First-principles data

Compound; Space group; Theory; Maximum dynamically screened moment of a d shell in the paramagnetic state [Bohr magnetons]; Highest instantaneous on-site magnetic moment of the d electrons [Bohr magnetons]; Mass enhancement factor
Co5Ge3; No. 65; PBEsol+DMFT; 0.385; 1.431; 1.602